Calculated properties

We ran r²SCAN+U+rVV10 on CsVO(OH)2 in Cmcm, no. 63 and found that its calculated energy gap is 1.3 eV.
When CoTiO3 in R-3 is calculated with r²SCAN+U, the D_calc is 4.96 g/cm3 and the signed distance to the hull of all other phases (positive above) is -1 meV/atom. In the lab, CoTiO3 (R-3) shows a density of 5 g/cm³ (rhombohedral, 298 K).